Within r2SCAN+rVV10, the band of the symmetric Co-N stretch of NH bonded to C and two Co (mixed with the motion of the slab's own bonds; one mode per cell) at the reacting site after the step aniline → NHPh* + H* (aniline dissociates at a bond to H) on uncovered (0001) face of cobalt (0.8 nm² supercell) (remark: the product may have lower forms) is found to have a mean length of the bonds involved in the stretch of 2.109 angstrom, a Cartesian force constant of the bonded pair projected onto the bond axis of 3.3 eV/Å² and a fraction of the band's vibrational character from the assigned motion of 39 %.
an As dangling bond backed by one each of As, Ga and In, with a NH2 group added, near the interface of Al2O3 on As-terminated In0.5Ga0.5As(001) (1.3 Å from interface 2 on the In0.5Ga0.5As side, bottom As-terminated In0.5Ga0.5As(001) surface in contact with Al2O3) was studied in r²SCAN (remark: one site in one model; the site was built around H, so may be tight; a lower structure may be missing; the passivant also bonds to other atoms; the defect moves or rebonds away from this site; its depth differs with its charge; not checked against measurements), where its binding energy with respect to a gas-phase NH2 radical, positive when bound, with charge q = -1 before and after equals 2.14 eV.
A Ga atom (bonded to 6 O at 1.96 to 2.33 Å) in amorphous indium gallium oxide with an atomic In:Ga ratio of 1:2 (sample 4, generated by quenching, no defect introduced) was studied in r2SCAN with semicore states (remark: such values missed their lab check; a learned potential made the glass), where its NQCC C_Q for Ga-71 equals 13.0 MHz.
Hf0.5Zr0.5O2:(Si,Ce) in the polar Pca2₁ phase, on 6.25% and 6.25% of cation sites respectively (zero pressure, one Hf14Zr14Si2Ce2O64 SQS) was studied in r2SCAN+rVV10 (remark: not checked against measurements), where its unit-cell parameter a equals 5.292 angstrom, its lattice constant b equals 5.061 angstrom and its lattice parameter c equals 5.072 angstrom.